Compound; Symmetry; Functional; Shear modulus μ [GPa]; Young's modulus [GPa]
ZrSi₃S₈; P2₁/c, #14; r2SCAN+rVV10; 15; 37